Computed values

rock-salt NbC (Fm-3m) by HISS => near-Fermi-level density of states (DOS, window half-width ≈ 0.4 eV) 0.261 states/eV per atom
MgCd₂WO₆ (R3), +1.5% shear strain between [0001] and [11-20] by HSE06 hybrid DFT => calculated direct gap E_g,dir 4.074 eV
AgZnVO₄ (I4̄), +1.6% biaxial strain in the (100) plane, other dimensions held by r2SCAN meta-GGA => E(ε) − E(0) 3.396 meV/atom, average in-plane normal stress (+ tensile, − compressive) 2.157 GPa
BaCaSr₄In₂O₂ (I4/mmm), +2.25% shear strain between [001] and [100] by r2SCAN meta-GGA (remark: without LO-TO splitting) => top zone-centre optical mode 303 cm⁻¹
ordered InP₀.₄As₀.₆ (Cm), at 6 GPa by r2SCAN0 => volume per atom 25 Å³ per atom
Re₂MoS₄SeTe (Cm) by HSE06+D3(BJ) => harmonic mean of the directional hole effective masses 0.922 m0
ordered Ta₀.₅Nb₀.₅C (P6̄m2) by HSE06 hybrid DFT => formation energy from the elements -0.5 eV/atom
Co2AlSi2 (P-3m1), +1.5% biaxial strain in the (10-10) plane by optPBE-vdW (remark: without LO-TO splitting) => top zone-centre optical mode 390 cm⁻¹
Ti6ReMoNi4 (I4/mmm) by DFT (PBEsol) => volume per atom 14 Å³ per atom
Pt₃TeSSe₄ (P3m1) by r2SCAN+D3(BJ) => near-Fermi-level density of states (DOS, window half-width ≈ 0.2 eV) 0.203 states/eV per atom
ordered AlAs₀.₇₅Sb₀.₂₅ (Pmm2) by GFN1-xTB (tight binding) => volume per atom 23 Å³ per atom
GaAl₂P₂As (Imm2) by rSCAN => calculated E_gap 1.8 eV
RbKAuAs (P2₁/m), -2.25% biaxial strain in the (010) plane, other dimensions held by DFT (PBEsol) => lowest optical phonon frequency at Γ (imaginary shown as negative) 44.47 cm⁻¹
Ti3VC3N (R3m) by r2SCAN meta-GGA => ρ 5.267 g/cm3, average nearest-neighbor distance 2.113 Å, a-axis lattice constant 3.013 Å, length of lattice vector c 29.42 Å, V-site bond length averaged over the 6 nearest neighbours 2.099 Å
AuSb (P6₃/mmc) by DFT (PBEsol) => formation energy from the elements 0.0 eV/atom
B2 TiCo, +4.5% shear strain between [001] and [110] by DFT (PBEsol) (remark: without LO-TO splitting) => top zone-centre optical mode 246 cm⁻¹
Nb₄CN₃ (Pm) by DFT-LDA => volume per atom 12 Å³ per atom
MgHf3N4 (Pm-3m) by mBEEF => near-Fermi-level density of states (DOS, window half-width ≈ 0.2 eV) 0.140 states/eV per atom
InP (P42/mnm) by HSE06 hybrid DFT => calculated direct gap E_g,dir 1.519 eV [experiment: InP (zincblende, F-43m): band gap = 1.42 eV (0 K)]
BeCu₂BrCl₃ (Cm) by GFN1-xTB (tight binding) => calculated E_gap 3.2 eV
AuAsS2 (Cm), on the lattice of AuPS2 by OFR2 => near-Fermi-level density of states (DOS, window half-width ≈ 0.2 eV) 0.079 states/eV per atom
AuSbAs (P3m1) by rev-vdW-DF2 => C33 106.6 GPa, C44 58.56 GPa, Poisson's ratio (Hill) 0.333, v_L (polycrystal) 3.587 km/s, aggregate shear-wave velocity V_S 1.794 km/s, Debye temperature from elastic wave velocities 211.1 K
LaAgBi₂ (P4/nmm) by r2SCAN+SOC => calculated E_gap 0.0 eV
InMnGaF6 (P312), +1.5% biaxial strain in the (0001) plane by HSE06 hybrid DFT (remark: doubtful: two programs disagree under PBEsol) => length of lattice vector c 5.862 Å, average nearest-neighbor distance 2.040 Å, shortest F–X distance (X in the first shell) 1.912 Å
Ru2Ge (Fm-3m) by BEEF-vdW => volume per atom 16 Å³ per atom
K₂NaAsBr₂Cl₄ (I4/mmm) by HSE06 hybrid DFT => lowest optical phonon frequency at Γ (imaginary shown as negative) -60.05 cm⁻¹
Ca₂PtO₄ (Cmmm) by HSE06 hybrid DFT => calculated direct gap E_g,dir 3.477 eV
ordered MgSe₀.₅Te₀.₅ (I4̄2d) by vdW-DF => volume per atom 32 Å³ per atom
Y₂BiO₂ (I4/mmm), +1.5% uniaxial strain along [100] by r2SCAN meta-GGA (remark: doubtful: the k-mesh, or the interpolation on it, may be too coarse) => ρ 6.864 g/cm3, shortest Y–X distance (X in the first shell) 2.216 Å, average transverse strain -0.566 %
SnPtS₃Se (Cm), +3% uniaxial strain along [001] by HSE06+D3(BJ) => calculated direct gap E_g,dir 1.747 eV, E(ε) − E(0) 8.029 meV/atom, uniaxial stress σ (positive in tension) 4.219 GPa
ordered Sn₀.₁₂₅Si₀.₈₇₅ (Cm), +0.8% biaxial strain in the (001) plane by evGW0@r2SCAN => calculated E_gap 0.9 eV
HfZrMoN₂ (R3m) by MS0 => near-Fermi-level density of states (DOS, window half-width ≈ 0.2 eV) 0.427 states/eV per atom